{"compound": "Al2Ga-coordinated Se replacing an N dangling-bond atom near the Si3N4/Al0.25Ga0.75N interface on the polar faces of Al0.25Ga0.75N", "system": "1.0 Å into the Al0.25Ga0.75N from interface 2, the N face, (000-1), of Al0.25Ga0.75N against Si3N4", "method": "DFT-r2SCAN", "remark": "one site in one model; a metastable level in HSE06; the carrier is trapped on other atoms nearby; its depth differs with its charge; the same calculation in HSE06 missed its lab check", "thermodynamic charge transition level ε(+1/0) referenced to the Al0.25Ga0.75N valence band maximum [eV]": 0.66}
{"compound": "interstitial H near the interface of SiO2 on the polar faces of Al0.25Ga0.75N", "system": "1.5 Å into the amorphous SiO2 from interface 1, the metal face, (0001), of Al0.25Ga0.75N against SiO2, bonded to 1 N at charge +1, bonded to 1 Al at charge -1", "method": "DFT-r2SCAN", "remark": "one site in one model; a metastable level in HSE06; the H stays a proton, with its electrons on the stack's own atoms; its depth differs with its charge; the same calculation in HSE06 missed its lab check", "thermodynamic charge transition level ε(+1/0) referenced to the Al0.25Ga0.75N valence band maximum [eV]": 2.80}
{"compound": "O interstitial defect near the Al2O3–Al0.25Ga0.75N(0001) interface", "system": "0.5 Å into the Al0.25Ga0.75N from interface 1, the Ga face, (0001), of Al0.25Ga0.75N against Al2O3, bonded to 1 Al + 3 Ga at charge +2, bonded to 1 Al + 2 Ga at charge -2", "method": "DFT-HSE06", "remark": "one site in one model; a metastable level; includes a wider rearrangement of the stack; the defect moves or rebonds away from this site; its depth differs with its charge; this method missed its lab check", "thermodynamic charge transition level ε(-1/-2) referenced to the Al0.25Ga0.75N valence band maximum [eV]": 3.00, "E_CBM(Al0.25Ga0.75N) − ε(-1/-2) [eV]": 0.72, "-1/-2 trap level above the valence band edge of amorphous Al2O3 [eV]": 3.22, "energy from the -1/-2 transition level up to the amorphous Al2O3 CBM [eV]": 2.22}